DFT results

When a free pair of neutral iodine and tantalum atoms (most stable electronic state found within the spin-unrestricted approach) is calculated with scalar-relativistic r2SCAN, the net number of unpaired spins at a separation of 2.4 Å is 4.
We ran scalar-relativistic LDA on an isolated pair of neutral C and Ag atoms (lowest electronic state found, spin-unrestricted) (remark: unlike r2SCAN's) and found that its net number of unpaired spins at a separation of 1 Å is 1, its net number of unpaired spins at a separation of 1.1 Å is 1, its net number of unpaired spins at a separation of 1.2 Å is 1, its net number of unpaired spins at a separation of 1.3 Å is 1, its net number of unpaired spins at a separation of 1.4 Å is 1 and its net number of unpaired spins at a separation of 1.5 Å is 1.
When a free pair of neutral magnesium and ruthenium atoms (most stable electronic state found within the spin-unrestricted approach) is calculated with scalar-relativistic r2SCAN, the net number of unpaired spins at a separation of 0.5 Å is 0.00, the net number of unpaired spins at a separation of 0.8 Å is 2, the net number of unpaired spins at a separation of 0.9 Å is 0.00, the net number of unpaired spins at a separation of 1 Å is 0.00, the net number of unpaired spins at a separation of 1.1 Å is 0.00 and the net number of unpaired spins at a separation of 1.2 Å is 0.00.
We ran scalar-relativistic r2SCAN on a free pair of neutral zirconium and osmium atoms (most stable electronic state found within the spin-unrestricted approach) (remark: spin-contaminated, so the true ground state's may differ) and found that its net number of unpaired spins at a separation of 0.8 Å is 0.00.
When a free pair of neutral silicon and indium atoms (most stable electronic state found within the spin-unrestricted approach) is calculated with scalar-relativistic MP2 (remark: unlike r2SCAN's), the net number of unpaired spins at a separation of 2 Å is 1.
We ran scalar-relativistic r2SCAN on an isolated pair of neutral Fe and In atoms (lowest electronic state found, spin-unrestricted) (remark: spin-contaminated, so the true ground state's may differ) and found that its net number of unpaired spins at a separation of 0.45 Å is 1, its net number of unpaired spins at a separation of 0.9 Å is 1, its net number of unpaired spins at a separation of 1.2 Å is 1, its net number of unpaired spins at a separation of 1.3 Å is 1, its net number of unpaired spins at a separation of 1.4 Å is 1 and its net number of unpaired spins at a separation of 1.5 Å is 3.
When a free pair of neutral molybdenum and iodine atoms (most stable electronic state found within the spin-unrestricted approach) is calculated with scalar-relativistic Hartree-Fock (remark: unlike r2SCAN's), the net number of unpaired spins at a separation of 0.4 Å is 3, the net number of unpaired spins at a separation of 1.3 Å is 5, the net number of unpaired spins at a separation of 1.4 Å is 5 and the net number of unpaired spins at a separation of 1.5 Å is 5.
We ran scalar-relativistic r2SCAN on a free pair of neutral hydrogen and oxygen atoms (most stable electronic state found within the spin-unrestricted approach) and found that its net number of unpaired spins at a separation of 0.05 Å is 1, its net number of unpaired spins at a separation of 0.07 Å is 1, its net number of unpaired spins at a separation of 0.1 Å is 1, its net number of unpaired spins at a separation of 0.125 Å is 1, its net number of unpaired spins at a separation of 0.15 Å is 1 and its net number of unpaired spins at a separation of 0.2 Å is 1.
When a free pair of neutral argon and rhodium atoms (most stable electronic state found within the spin-unrestricted approach) is calculated with scalar-relativistic r2SCAN, the net number of unpaired spins at a separation of 0.6 Å is 1, the net number of unpaired spins at a separation of 0.7 Å is 1, the net number of unpaired spins at a separation of 0.8 Å is 1, the net number of unpaired spins at a separation of 0.9 Å is 1, the net number of unpaired spins at a separation of 1 Å is 1 and the net number of unpaired spins at a separation of 1.1 Å is 1.
We ran scalar-relativistic r2SCAN on an isolated pair of neutral Kr atoms (lowest electronic state found, spin-unrestricted) and found that its net number of unpaired spins at a separation of 3.75 Å is 0.00.
When an isolated pair of neutral Be and Fe atoms (lowest electronic state found, spin-unrestricted) is calculated with scalar-relativistic LDA (remark: unlike r2SCAN's), the net number of unpaired spins at a separation of 0.8 Å is 0.00.
We ran scalar-relativistic r2SCAN on a free pair of neutral bromine and lutetium atoms (most stable electronic state found within the spin-unrestricted approach) (remark: spin-contaminated, so the true ground state's may differ) and found that its net number of unpaired spins at a separation of 1 Å is 0.00, its net number of unpaired spins at a separation of 1.1 Å is 2 and its net number of unpaired spins at a separation of 1.2 Å is 2.
We ran scalar-relativistic ωB97M-V on a free pair of neutral silver and cesium atoms (most stable electronic state found within the spin-unrestricted approach) (remark: unlike r2SCAN's) and found that its net number of unpaired spins at a separation of 0.6 Å is 4.
When an isolated pair of neutral Si and Fe atoms (lowest electronic state found, spin-unrestricted) is calculated with scalar-relativistic r2SCAN, the net number of unpaired spins at a separation of 0.2 Å is 2, the net number of unpaired spins at a separation of 0.25 Å is 2, the net number of unpaired spins at a separation of 0.3 Å is 0.00, the net number of unpaired spins at a separation of 0.35 Å is 0.00, the net number of unpaired spins at a separation of 0.4 Å is 0.00 and the net number of unpaired spins at a separation of 0.45 Å is 0.00.
We ran scalar-relativistic CCSD(T) on a free pair of neutral molybdenum and xenon atoms (most stable electronic state found within the spin-unrestricted approach) (remark: unlike r2SCAN's) and found that its net number of unpaired spins at a separation of 1.3 Å is 0.00 and its net number of unpaired spins at a separation of 1.4 Å is 0.00.
When a free pair of neutral magnesium and rubidium atoms (most stable electronic state found within the spin-unrestricted approach) is calculated with scalar-relativistic CCSD(T) (remark: unlike r2SCAN's), the net number of unpaired spins at a separation of 0.7 Å is 1.
When a free pair of neutral krypton and antimony atoms (most stable electronic state found within the spin-unrestricted approach) is calculated with scalar-relativistic Hartree-Fock (remark: unlike r2SCAN's), the net number of unpaired spins at a separation of 0.5 Å is 3.
When an isolated pair of neutral Be and As atoms (lowest electronic state found, spin-unrestricted) is calculated with scalar-relativistic Hartree-Fock (remark: unlike r2SCAN's), the net number of unpaired spins at a separation of 1.6 Å is 3 and the net number of unpaired spins at a separation of 1.8 Å is 3.
When an isolated pair of neutral Be and In atoms (lowest electronic state found, spin-unrestricted) is calculated with scalar-relativistic LDA (remark: unlike r2SCAN's), the net number of unpaired spins at a separation of 1.8 Å is 1.
We ran scalar-relativistic r2SCAN on a free pair of neutral boron and iridium atoms (most stable electronic state found within the spin-unrestricted approach) and found that its net number of unpaired spins at a separation of 0.5 Å is 0.00, its net number of unpaired spins at a separation of 0.6 Å is 0.00, its net number of unpaired spins at a separation of 0.7 Å is 0.00, its net number of unpaired spins at a separation of 0.8 Å is 2, its net number of unpaired spins at a separation of 1 Å is 0.00 and its net number of unpaired spins at a separation of 1.1 Å is 0.00.
We ran scalar-relativistic Hartree-Fock on a free pair of neutral nickel and palladium atoms (most stable electronic state found within the spin-unrestricted approach) (remark: unlike r2SCAN's) and found that its net number of unpaired spins at a separation of 0.6 Å is 2, its net number of unpaired spins at a separation of 0.7 Å is 2, its net number of unpaired spins at a separation of 0.8 Å is 2, its net number of unpaired spins at a separation of 0.9 Å is 2, its net number of unpaired spins at a separation of 1 Å is 2 and its net number of unpaired spins at a separation of 1.4 Å is 2.
When a free pair of neutral silicon and yttrium atoms (most stable electronic state found within the spin-unrestricted approach) is calculated with scalar-relativistic r2SCAN, the net number of unpaired spins at a separation of 1.8 Å is 1, the net number of unpaired spins at a separation of 2 Å is 1 and the net number of unpaired spins at a separation of 2.2 Å is 1.
When a free pair of neutral beryllium and cadmium atoms (most stable electronic state found within the spin-unrestricted approach) is calculated with scalar-relativistic LDA (remark: unlike r2SCAN's), the net number of unpaired spins at a separation of 1.6 Å is 0.00 and the net number of unpaired spins at a separation of 1.8 Å is 0.00.
We ran scalar-relativistic r2SCAN on an isolated pair of neutral Ga and Ir atoms (lowest electronic state found, spin-unrestricted) and found that its net number of unpaired spins at a separation of 1.4 Å is 0.00, its net number of unpaired spins at a separation of 1.6 Å is 2, its net number of unpaired spins at a separation of 1.8 Å is 2, its net number of unpaired spins at a separation of 2 Å is 2 and its net number of unpaired spins at a separation of 2.2 Å is 2.
We ran scalar-relativistic r2SCAN on a free pair of neutral beryllium and thallium atoms (most stable electronic state found within the spin-unrestricted approach) and found that its net number of unpaired spins at a separation of 1.6 Å is 3, its net number of unpaired spins at a separation of 1.8 Å is 3, its net number of unpaired spins at a separation of 2 Å is 1, its net number of unpaired spins at a separation of 2.2 Å is 1 and its net number of unpaired spins at a separation of 2.4 Å is 1.
We ran scalar-relativistic LDA on a free pair of neutral bromine and gold atoms (most stable electronic state found within the spin-unrestricted approach) (remark: unlike r2SCAN's) and found that its net number of unpaired spins at a separation of 0.35 Å is 2.
We ran scalar-relativistic r2SCAN on an isolated pair of neutral Mg and Hg atoms (lowest electronic state found, spin-unrestricted) and found that its net number of unpaired spins at a separation of 1.3 Å is 2, its net number of unpaired spins at a separation of 1.4 Å is 2, its net number of unpaired spins at a separation of 1.5 Å is 2, its net number of unpaired spins at a separation of 1.6 Å is 0.00, its net number of unpaired spins at a separation of 1.8 Å is 0.00 and its net number of unpaired spins at a separation of 2 Å is 0.00.
When a free pair of neutral manganese and tantalum atoms (most stable electronic state found within the spin-unrestricted approach) is calculated with scalar-relativistic r2SCAN, the net number of unpaired spins at a separation of 1.4 Å is 0.00, the net number of unpaired spins at a separation of 1.5 Å is 0.00 and the net number of unpaired spins at a separation of 1.6 Å is 0.00.
When a free pair of neutral carbon and neon atoms (most stable electronic state found within the spin-unrestricted approach) is calculated with scalar-relativistic r2SCAN, the net number of unpaired spins at a separation of 0.07 Å is 2, the net number of unpaired spins at a separation of 0.1 Å is 2, the net number of unpaired spins at a separation of 0.125 Å is 2, the net number of unpaired spins at a separation of 0.15 Å is 2, the net number of unpaired spins at a separation of 0.2 Å is 2 and the net number of unpaired spins at a separation of 0.3 Å is 2.
We ran scalar-relativistic r2SCAN on a free pair of neutral germanium and tungsten atoms (most stable electronic state found within the spin-unrestricted approach) and found that its net number of unpaired spins at a separation of 0.35 Å is 0.00, its net number of unpaired spins at a separation of 0.4 Å is 0.00, its net number of unpaired spins at a separation of 0.45 Å is 0.00, its net number of unpaired spins at a separation of 0.5 Å is 0.00, its net number of unpaired spins at a separation of 0.6 Å is 0.00 and its net number of unpaired spins at a separation of 0.7 Å is 0.00.
We ran scalar-relativistic r2SCAN on a free pair of neutral neon and tantalum atoms (most stable electronic state found within the spin-unrestricted approach) and found that its net number of unpaired spins at a separation of 0.25 Å is 1, its net number of unpaired spins at a separation of 0.3 Å is 1, its net number of unpaired spins at a separation of 0.35 Å is 1, its net number of unpaired spins at a separation of 0.4 Å is 1, its net number of unpaired spins at a separation of 0.45 Å is 1 and its net number of unpaired spins at a separation of 0.5 Å is 1.
We ran scalar-relativistic CCSD(T) on an isolated pair of neutral Ge and Pd atoms (lowest electronic state found, spin-unrestricted) (remark: unlike r2SCAN's) and found that its net number of unpaired spins at a separation of 1.3 Å is 0.00.